Simulation summary

Compound, Space group, Case, Theory, Remark, Result, experiment
Cr1 Fe1 O6 W1, P312, wavelength: 193, "HSE06 with independent particles, at long wavelengths", -, long-wave refractive index by independent particles on HSE06's bands 2.47; long-wave birefringence by independent particles on HSE06's bands 0.003, -
Bi1 K1 O6 Sr1 Te1, P-1, "temperature: 300, bands: hse06, carriers: holes, doping: 19", "strained cells' levels (r2SCAN, without spin-orbit coupling)", -, holes' deformation potential 3.3 eV, -
Ag1 Al3 Sb2 Te2, P-4m2, -, r2SCAN+rVV10, -, bulk modulus 53 GPa, -
(110) Ni3 O8 Pb2 surface, C2/m, without spin polarization, r2SCAN+U, -, ionization potential 5.12 eV, -
Hf6O, P-31c, -, r2SCAN, -, resistivity at 300 K of a square wire 8 nm wide in r2SCAN 76.6 μΩ cm, -
KBeInSiS4, C2, -, r2SCAN, -, energy of formation -0.98 eV per atom, -
orthorhombic indium tungstate, -, -, r2SCAN, -, energy of formation -2.17 eV per atom, -
Ag1 Sb1 Te3, R3m, -, PBEsol, -, logarithmic mean energy of the phonons that couple 8.2 meV; London penetration depth without defects 40 nm; coherence length without defects 203 nm; spread of the superconducting gap over the Fermi surface 36 %; product of λ and the phonons' mean square energy 72 meV², -
tin antimonide, P63/mmc, -, HSE06, -, calculated band gap 0.00 eV, "SnSb (phase not stated): band gap = 0 eV (a metal, no gap)"
Hg1 Po1 S2, R-3m, -, optB86b-vdW, -, energy of formation -0.03 eV per atom, -
Ba1 O3 Pd2, Cmmm, -, r2SCAN, -, volume 16.1 Å³ per atom, -
Mo1 S8 W1, Amm2, -, r2SCAN+rVV10, without LO-TO splitting, top optical phonon 477 cm⁻¹, -